{"formula": "OSG (SiCOH) with two methyl groups per three Si atoms (modeled as Si₂₇C₁₈O₄₅H₅₄)", "case": "reaction Si-O + HBr → Si-Br + H-O of one molecule with one Si-O bond, at one 1.65 Å bond picked for a low transition state, with the attacked Si bonded to 3 O and 1 C, and the leaving O to 2 Si at an angle of 127° to the bond, in the product", "xc": "r²SCAN+rVV10", "remark": "the glass is a bond-switching model", "Si···O separation of the attacked centre and the leaving atom [Å]": 3.40, "separation between the Si under attack and the incoming molecule's Br [Å]": 2.25, "distance between the attacking molecule's bromine and the transferring hydrogen [Å]": 2.43, "distance d(O–H) between the leaving and transferred atoms [Å]": 0.97}
{"formula": "bond-switch-generated a-SiO₂ of normal density", "case": "reaction Si-O + NH3 → Si-NH2 + H-O of one molecule with one Si-O bond, at one 1.61 Å bond picked as typical, with the attacked Si bonded to 4 O, and the leaving O to 2 Si at an angle of 132° to the bond, in the product", "xc": "r²SCAN+rVV10", "remark": "the glass is a bond-switching model; the attacked bond doesn't fully break", "Si···O separation of the attacked centre and the leaving atom [Å]": 2.09, "separation between the Si under attack and the incoming molecule's N [Å]": 1.69, "distance between the attacking molecule's nitrogen and the transferring hydrogen [Å]": 3.36, "distance d(O–H) between the leaving and transferred atoms [Å]": 0.97}